DFT results

Nb₃B₄ [Immm], (011) single crystal, in-plane transport perpendicular to [100], fully diffuse surface scattering (p = 0) | r2SCAN + a Boltzmann size-effect model (remark: not checked against measurements; its bulk resistivity comes from a calculation that missed its lab check) | 295 K resistivity of a square nanowire, 5 nm × 5 nm cross-section: 35.5 μΩ-cm | 295 K resistivity of a square nanowire, 10 nm × 10 nm cross-section: 23.2 μΩ-cm | 295 K resistivity of a square nanowire, 20 nm × 20 nm cross-section: 17.0 μΩ-cm